Crystal; Space group; Case; Method; N Bader charge q (ground state) [e]; Change in N Bader charge relative to the perfect crystal [e]
wurtzite AlN; P63mc; Sc on Al's site next to Zr on Al's site, charge +1, atom: N with 2 Al at 1.88 to 1.89 Å, 1 Zr at 2.03 Å and 1 Sc at 2.10 Å, 2.0 Å from the defect; r2SCAN meta-GGA; -2.05; 0.35